Calculated properties

Compound; Space group; System; Functional; Result
Ac2SiBr2; No. 164; -; r2SCAN+D3(BJ); volume 36.4 Å³/atom
Bi2Ba4O; No. 11; neutral Cu_i defect, 28-atom cell; HSE06; "theoretical widest gap near the Fermi level 0.952 eV; theoretical gap between filled and empty levels 0.000 eV"